compound & space group & system & functional & result \\
\hline
tetragonal scheelite LuNbO$_4$ & - & - & AM05 & computed E$_g$ 3.74 eV \\
Cu2 La1 Ni3 & P6/mmm & -1.2% (0001) biaxial strain & PET-OMat-S (machine-learned potential) & average volume per atom 14.5 Å³/atom \\